Computed values

## YScB4 (Pmmm, #47)
DFT (LDA) results
remark: doubtful: it includes the strain energy of another functional's geometry
energy of mixing from YB2 and ScB2 in the P6/mmm structure: 30.17 meV/atom